Crystal, Space group, Case, Theory, Result
GeIrMgRu (110), "F-43m, No. 216", 8.5-Å-thick slab, HSE06, work function φ 4.4 eV
CLa4Se3, "P2/c, No. 13", -, PET-OMat-S (machine-learned potential), lowest Γ-point phonon frequency excluding acoustic modes (imaginary reported as negative) 61.53 cm-1
AuBa2Ca, "R3m, No. 160", -, SOGGA, theoretical band gap E_g 0.0 eV
Bi2Ge2S5, "P-3m1, No. 164", -, r²SCAN+rVV10, harmonic average of the effective mass of holes over crystal directions 0.371 mₑ